DFT results

Crystal  Space group  System  Method  Remark  Result
interfacial F in coherently matched Ir(111)/Ru(0001)  -  substituted for Ir at a distance of 3.3 Å from the interface, solute areal density 1/(0.77 nm²), lattice-matched with 1:1 surface cells at a relative rotation of 0°, Ru lattice strained 0.5% and 0.5%  r2SCAN  not checked against measurements; an idealized interface, with no sites tried inside the Ru  E_seg vs. substitutional solute in bulk Ir (E_seg < 0: segregation favored) -0.19 eV
gas-phase dissociation TaCl4(NHtBu) → TaCl4 + NHtBu  -  -  r²SCAN-D4//ωB97X-D3(BJ)  not checked against measurements  0 K bond dissociation energy 3.37 eV
insertion channel of the gas-phase SiF2 + ZnCl2 reaction leading to Zn(SiClF2)Cl  -  -  collision theory for hard spheres 5 Å across  not checked against measurements; no saddle was found, and the real rate may be far lower; may be far slower at low pressure  log10 of an upper limit on the rate constant (cm³ molecule⁻¹ s⁻¹) at 100 °C in the high-pressure limit -9.5; log10 of an upper limit on the rate constant (cm³ molecule⁻¹ s⁻¹) at 200 °C in the high-pressure limit -9.4; log10 of an upper limit on the rate constant (cm³ molecule⁻¹ s⁻¹) at 300 °C in the high-pressure limit -9.4; log10 of an upper limit on the rate constant (cm³ molecule⁻¹ s⁻¹) at 400 °C in the high-pressure limit -9.4
AlN(0001), with OH on three in four of the top Al atoms and H2O on the rest  -  band of the bend of OH bonded to Al (mixed with the Al-O stretch of OH bonded to Al; torsion of OH2 bonded to Al; the lower in wavenumber of 2 such; 7 modes per cell), 1.0 nm² cell  PBEsol  not checked against measurements; the slab has an unscreened polarization field; rough, from few k-points  in-plane IR intensity per cell (x + y) 650 km/mol
Ni_W in W(100) (site depth 1.5 Å)  -  -  r²SCAN+rVV10 on rescaled rev-vdW-DF2 geometries  the same calculation in rev-vdW-DF2 missed its lab check on pure metals  substitution energy relative to bulk W and ferromagnetic bulk Ni 1.03 eV; segregation energy relative to the equivalent site 4.6 Å below the surface (negative if this site is favored) -0.32 eV
Mo(110) (clean surface)  -  reaction MoO2Cl2 → MoO2Cl* + Cl* at a full inhibitor layer of trichloro(propyl)silane (bound by Si(nPr)Cl3 → SiC3H7* + 3 Cl*; 2.0 per nm²), less one molecule per cell,, A = 1.54 nm² per cell  rev-vdW-DF2//r²SCAN+rVV10  not checked against measurements; the inhibitors move aside, over an unknown barrier; the reference layer relaxed to a lower form  E(adsorbed products) − E(separated reactants) -3.96 eV
Ta  Im-3m  P randomly substituted for Ta, 6.0 defects per 100 lattice sites  PBEsol  -  d_min(P–P) 3.21 Å; shortest P–Ta distance 2.43 Å; d_min(Ta–Ta) 2.64 Å
diamond cubic Si  Fd-3m  Au on Si's site next to B on Si's site, charge 0, spin 1, about C1 symmetry, nucleus: Au with 1 B at 2.27 Å and 3 Si at 2.47 to 2.49 Å, part of the defect, 2.27 Å from the atom with the most spin  HSE06  the ground state is unsure  spin density integrated over the atom's Voronoi cell 0.313 electrons; s-projected spin magnetization within the atom's PAW sphere 0.008 electrons; p-orbital spin population in the atom's PAW sphere 0.152 electrons; d-orbital spin population in the atom's PAW sphere 0.058 electrons
MoSi2  I4/mmm  (103) surface, C11b structure, 16.2 Å slab, relaxed in the 1×1 cell, cut between atomic planes 2.00 Å apart, with Mo and Si outermost on both sides, for the outermost Si atom  r2SCAN  r2SCAN probably overstates the clean faces' magnetism  atomic displacement along the outward surface normal from the bulk-truncated position 0.03 Å; in-plane displacement from the bulk position 0.02 Å; Bader charge -0.16 e; d_min(Si-Si) 2.571 Å
the gas-phase dissociation AlMe3(PMe3) → AlMe2(PMe3) + CH3  -  -  r²SCAN-D4//ωB97X-D3(BJ)  not checked against measurements  0 K bond dissociation energy 3.24 eV
monoclinic HfO2  P21/c  Ti at an interstitial site, charge +3, spin 1/2, about C1 symmetry, nucleus: Hf with 7 O at 1.99 to 2.34 Å and 1 Ti at 2.57 Å, 2.57 Å from the atom with the most spin  HSE06  -  spin density integrated over the atom's Voronoi cell 0.059 electrons; p-orbital spin population in the atom's PAW sphere 0.003 electrons; d-orbital spin population in the atom's PAW sphere 0.048 electrons
monoclinic (P21/c) Hf0.5Zr0.5O2 with Y on 6.25% of the cation sites and compensating vacancies on 1.56% of the O sites  -  clamped to the polar phase's (111) plane at +1% biaxial strain, in its own lowest orientation, one quasi-random Hf15Zr15Y2O63 cell  PBEsol  not checked against measurements; the monoclinic phase is strongly distorted  ⟨ε^S⟩, static relative permittivity 29.5; clamped out-of-plane static permittivity, long axis ≈55° and twofold axis ≈55° from the film normal, normal within its acute angle 25.9; mean high-frequency relative permittivity 5.03; smallest eigenvalue of the static εr tensor at zero strain change 19.4; intermediate principal low-frequency dielectric constant at constant strain, ionic plus electronic 25.5; ε_max^S (static, largest principal value) 43.5